According to r2SCAN, BiO2F (space group P4/mmm, tetragonal) (remark: the magnetic order is undecided) has a highest magnetic moment on any atom of 0.13 Bohr magnetons, a saturation magnetization of 0.04 T and a spin polarization ratio at the Fermi energy (absolute value) of 65 %.

At the r2SCAN level, Mn3FeAs4 (space group P-3m1) shows a highest magnetic moment on any atom of 3.78 Bohr magnetons, a saturation magnetization of 1.19 T, a spin polarization ratio at the Fermi energy (absolute value) of 39 % and an energy gain of the FM state over the most stable alternative spin configuration of 20 meV per magnetic atom.

According to r²SCAN+rVV10, YTiSi (space group P4/nmm, tetragonal) has a highest magnetic moment on any atom of 0.70 Bohr magnetons, a saturation magnetization of 0.09 T, a spin polarization ratio at the Fermi energy (absolute value) of 30 % and an energy gain of the FM state over the most stable alternative spin configuration of 6 meV per magnetic atom.

At the r²SCANh level, FeNbO4 (space group P-421m) shows a highest magnetic moment on any atom of 3.99 Bohr magnetons, a saturation magnetization of 0.00 T and an energy gain of the FM state over the most stable alternative spin configuration of -99 meV per magnetic atom.